First-principles data

Calculations on boron subarsenide (R-3m) with r2SCAN+rVV10 yield a net spin moment of 0.00 μB/atom.

As measured, FeS (phase not stated) has a density of 4.8 g/cm³ (298 K) and a cohesive energy of 792 kJ/mol (heats of formation). Calculations on iron(II) sulfide (Pnnm) with r2SCAN yield a mass density of 3.88 g cm⁻³, a formation energy with respect to competing phases of 43 meV/atom, a cohesive energy of the solid of 4.32 eV atom⁻¹ and a total density of states (TDOS) at EF of 0.46 per eV per atom.